{"formula": "Ga₃Al₅P₅As₃", "sg": "No. 8", "case": "neutral V(P) center (site 1 of 5), 32-atom host supercell, chemical potentials taken from the elemental phases", "xc": "r2SCAN", "ΔEf [eV]": 3.82}